Simulation summary

Calculations on the process e⁻ + Cr(PF₃)₂ → Cr(PF₃) + PF₃⁻ (dissociative attachment, gas phase) with B2GP-PLYP-D3(BJ)//ωB97X-D3(BJ) (remark: not checked against measurements; spin-contaminated) yield a 0 K thermochemical limit for the reaction of 0.58 eV.